## ordered PtSe0.25S1.25Te0.5 [P1]
HSE06+D3(BJ) results
remark: doubtful: it includes the strain energy of another functional's geometry
ΔE_mix vs. Cm Pt2Se3Te and Cm Pt2S3Te: 2.137 meV/atom